Calculated properties

compound  symmetry  functional  remark  result  experimental value
TiRu3O6 (titanium ruthenium oxide)  #2  r2SCAN+U  -  largest atomic magnetic moment 0.91 μ_B; magnetization 0.00 T; abs(P(E_F)) 0.00 %  -
B20 MnSi  P213  r²SCAN  -  largest atomic magnetic moment 2.19 μ_B; magnetization 1.00 T; abs(P(E_F)) 67 %; energy of the lowest non-ferromagnetic order relative to the ferromagnetic state 58.8 meV per magnetic atom  ordered moment 0.4 μB (B20, for Mn, approximate, helical ordered state), saturation magnetisation 0.205 T (B20, bulk)
TlNiO3 (thallium nickelate)  #62  r²SCAN  -  largest atomic magnetic moment 0.97 μ_B; magnetization 0.22 T; abs(P(E_F)) 100 %; energy of the lowest non-ferromagnetic order relative to the ferromagnetic state 15 meV per magnetic atom  -
Cr2Si5O12  #5  r2SCAN+U  -  largest atomic magnetic moment 2.86 μ_B; magnetization 0.00 T; energy of the lowest non-ferromagnetic order relative to the ferromagnetic state -256 meV per magnetic atom  -
ordered FeSn0.5Ge0.5  #191  r²SCAN  -  largest atomic magnetic moment 2.53 μ_B; magnetization 0.01 T; abs(P(E_F)) 6 %; energy of the lowest non-ferromagnetic order relative to the ferromagnetic state -18 meV per magnetic atom  -
CoS2 (cobalt disulfide)  #205  r2SCAN+rVV10  -  largest atomic magnetic moment 1.04 μ_B; magnetization 0.28 T; abs(P(E_F)) 100 %; energy of the lowest non-ferromagnetic order relative to the ferromagnetic state 73 meV per magnetic atom  ordered moment 0.882 μB (pyrite type, single crystal, for Co, 20 K, unpolarised neutron diffraction), saturation moment per atom 0.3 μB (pyrite)
V4Si (vanadium silicide)  #84  r²SCAN  the magnetic order is undecided  largest atomic magnetic moment 0.08 μ_B; magnetization 0.05 T; abs(P(E_F)) 3 %; energy of the lowest non-ferromagnetic order relative to the ferromagnetic state 0.0 meV per magnetic atom  -
HfCr6Te  P4/mmm  r2SCAN+rVV10  -  largest atomic magnetic moment 2.84 μ_B; magnetization 0.57 T; abs(P(E_F)) 2 %  -
V2OS3  P21/m  r2SCAN+rVV10  the magnetic order is undecided  largest atomic magnetic moment 0.95 μ_B; abs(P(E_F)) 83 %; energy of the lowest non-ferromagnetic order relative to the ferromagnetic state 3 meV per magnetic atom  -
Mn2Al2O7 (manganese aluminum oxide)  #10  r²SCAN  the magnetic order is undecided  largest atomic magnetic moment 2.47 μ_B; magnetization 0.17 T; energy of the lowest non-ferromagnetic order relative to the ferromagnetic state -22 meV per magnetic atom  -
PtGaTaTe5  C2/m  r2SCAN+rVV10  the magnetic order is undecided  largest atomic magnetic moment 0.35 μ_B; magnetization 0.02 T; abs(P(E_F)) 16 %; energy of the lowest non-ferromagnetic order relative to the ferromagnetic state 0.0 meV per magnetic atom  -
MnCuOSe  #59  r²SCAN  the magnetic order is undecided  largest atomic magnetic moment 3.56 μ_B; magnetization 0.00 T; abs(P(E_F)) 0.00 %; energy of the lowest non-ferromagnetic order relative to the ferromagnetic state -3 meV per magnetic atom  -
Ta2VO7 (tantalum vanadium oxide)  #4  r2SCAN+U+rVV10  the magnetic order is undecided  largest atomic magnetic moment 1.50 μ_B; magnetization 0.10 T; energy of the lowest non-ferromagnetic order relative to the ferromagnetic state 0.0 meV per magnetic atom  -
BiCoGeO5  Pm  r2SCAN+U+rVV10  -  largest atomic magnetic moment 2.85 μ_B; magnetization 0.00 T; energy of the lowest non-ferromagnetic order relative to the ferromagnetic state -198 meV per magnetic atom  -
Ti2MnGeO6  #147  r2SCAN+U  -  largest atomic magnetic moment 4.14 μ_B; magnetization 0.00 T; energy of the lowest non-ferromagnetic order relative to the ferromagnetic state -28 meV per magnetic atom  -
Zn2Nb2Se5 (zinc niobium selenide)  #1  r2SCAN+rVV10  -  largest atomic magnetic moment 0.61 μ_B; magnetization 0.00 T; abs(P(E_F)) 2 %; energy of the lowest non-ferromagnetic order relative to the ferromagnetic state -117 meV per magnetic atom  -
Ag3O (silver oxide)  #164  r²SCAN  the magnetic order is undecided  largest atomic magnetic moment 0.26 μ_B; magnetization 0.06 T; abs(P(E_F)) 65 %; energy of the lowest non-ferromagnetic order relative to the ferromagnetic state -0.2 meV per magnetic atom  -
NiGd3La3Sr4Ba3Te12  #1  r²SCAN  the magnetic order is undecided  largest atomic magnetic moment 7.10 μ_B; magnetization 0.28 T; abs(P(E_F)) 1 %; energy of the lowest non-ferromagnetic order relative to the ferromagnetic state 2 meV per magnetic atom  -
CrBi3As (chromium bismuth arsenide)  #9  r2SCAN+rVV10  -  largest atomic magnetic moment 3.36 μ_B; magnetization 0.00 T; abs(P(E_F)) 0.00 %; energy of the lowest non-ferromagnetic order relative to the ferromagnetic state -30 meV per magnetic atom  -
intermetallic YMnNi  #74  r²SCAN  -  largest atomic magnetic moment 3.47 μ_B; magnetization 0.73 T; abs(P(E_F)) 25 %; energy of the lowest non-ferromagnetic order relative to the ferromagnetic state 79 meV per magnetic atom  -
LiMnGaF6 (lithium manganese gallium fluoride)  #150  HSE  -  largest atomic magnetic moment 4.27 μ_B; magnetization 0.19 T; energy of the lowest non-ferromagnetic order relative to the ferromagnetic state 0.0 meV per magnetic atom  -
La2MnIrN4 (lanthanum manganese iridium nitride)  #123  r²SCAN  -  largest atomic magnetic moment 2.94 μ_B; magnetization 0.00 T; abs(P(E_F)) 0.00 %; energy of the lowest non-ferromagnetic order relative to the ferromagnetic state -205.2 meV per magnetic atom  -
HfMo2O5 (hafnium molybdenum oxide)  #15  r2SCAN+rVV10  the magnetic order is undecided  largest atomic magnetic moment 0.71 μ_B; magnetization 0.05 T; abs(P(E_F)) 28 %  -
V2NiH6  Immm  r²SCAN  -  largest atomic magnetic moment 1.29 μ_B; magnetization 0.00 T; abs(P(E_F)) 0.00 %; energy of the lowest non-ferromagnetic order relative to the ferromagnetic state -183 meV per magnetic atom  -
In4WO5 (indium tungsten oxide)  #14  r²SCAN  the magnetic order is undecided  largest atomic magnetic moment 0.20 μ_B; magnetization 0.02 T; abs(P(E_F)) 29 %; energy of the lowest non-ferromagnetic order relative to the ferromagnetic state 0.0 meV per magnetic atom  -
intermetallic TcFeCo2  #63  GGA-PBEsol  -  largest atomic magnetic moment 0.75 μ_B; magnetization 0.00 T; abs(P(E_F)) 0.00 %; energy of the lowest non-ferromagnetic order relative to the ferromagnetic state -9 meV per magnetic atom  -
Mn2Au3Sb3 (manganese gold antimonide)  #216  r2SCAN+rVV10  the magnetic order is undecided  largest atomic magnetic moment 4.39 μ_B; magnetization 0.63 T; abs(P(E_F)) 20 %; energy of the lowest non-ferromagnetic order relative to the ferromagnetic state 3 meV per magnetic atom  -
InTiN2  R-3m  r²SCAN  -  largest atomic magnetic moment 0.54 μ_B; magnetization 0.00 T; abs(P(E_F)) 0.00 %; energy of the lowest non-ferromagnetic order relative to the ferromagnetic state -6 meV per magnetic atom  -
CaNiO2  C2/c  r2SCAN+U  -  largest atomic magnetic moment 1.69 μ_B; magnetization 0.00 T; energy of the lowest non-ferromagnetic order relative to the ferromagnetic state -7 meV per magnetic atom  -
TiFeLa2AsN3  #129  r²SCAN  -  largest atomic magnetic moment 2.87 μ_B; magnetization 0.00 T; energy of the lowest non-ferromagnetic order relative to the ferromagnetic state -300 meV per magnetic atom  -
CrAgAl2  P4/nmm  r²SCAN  -  largest atomic magnetic moment 3.34 μ_B; magnetization 0.00 T; abs(P(E_F)) 0.00 %; energy of the lowest non-ferromagnetic order relative to the ferromagnetic state -14 meV per magnetic atom  -
CoRu2S6 (cobalt ruthenium sulfide)  #193  r2SCAN+rVV10  -  largest atomic magnetic moment 1.97 μ_B; magnetization 0.00 T; abs(P(E_F)) 0.00 %  -